DFT results

At the a dielectric-dependent hybrid with spin–orbit coupling level, LaAl0.5Sc0.5O3/CaZrO3 on CaZrO3(001) (remark: this method failed a lab check: barrier for electrons) shows a ΔE$_c$ (CaZrO$_3$ relative to LaAl$_{0.5}$Sc$_{0.5}$O$_3$) of -0.607 eV.